GAM predicts that Ca2LaNbO6 (space group R3) (remark: doubtful: it includes the strain energy of another functional's geometry) has a formation energy per atom of -2.7 eV/atom.
GAM gives Zr2TiRh (space group P4/mmm) a formation energy per atom of -0.4 eV/atom.
HSE06 hybrid DFT predicts that Cd3Zn3S2Te4 (space group P3m1) has a formation energy per atom of -0.6 eV/atom.
vdW-DF3-opt1 gives LiAg2NbSe3S (space group Cm) a formation energy per atom of -0.6 eV/atom.
DFT-LDA gives Co4Cu5 (space group I4/mmm) (remark: doubtful: it includes the strain energy of another functional's geometry) a formation energy per atom of 0.1 eV/atom.
MACE-MPA-0 (machine-learned potential) predicts that Sc2Pt2Ni2ZnIn (space group P-4m2) has a formation energy per atom of -0.7 eV/atom.
r2SCAN+D3(BJ)-ATM gives Ca2MgGa3 (space group R-3m) a formation energy per atom of -0.4 eV/atom.
PET-OMat-S (machine-learned potential) gives Ga3AlN2SbP (space group Cm) a formation energy per atom of -0.1 eV/atom.
AM05 gives Ga2AlIn2Sb5 (space group R3m) a formation energy per atom of -0.1 eV/atom.
SevenNet-l3i5 (machine-learned potential) predicts that La6BiAsO12 (space group R-3) has a formation energy per atom of -2.9 eV/atom.
GGA-PBEsol gives CaMgCu (space group P4/nmm) a formation energy per atom of -0.1 eV/atom.
GGA-PBEsol predicts that RhPt2Mg3 (space group P4/mmm) has a formation energy per atom of -0.7 eV/atom.